First-principles data

compound	case	method	remark	In 3d binding energy relative to the average for indium in the defect-free film [eV]
low-density amorphous InGaZnO$_4$ (4.75 g/cm³)	In atom (neighbours O at 2.03, 2.10, 2.15 and 2.23 Å; H at 1.83 Å; nearest metal Ga at 2.96 Å; 1.83 Å from the defect) at an O vacancy holding one H (charge +1; as H on metal; the missing O was bonded to 3 In; nearest metals In at 1.9 Å, In at 2.1 Å, In at 2.1 Å, Zn at 3.2 Å and Zn at 3.4 Å)	r2SCAN ΔSCF	not checked against measurements; a learned potential made the glass; without the cell's charged background, about 0.2 eV higher per unit of positive charge	-0.06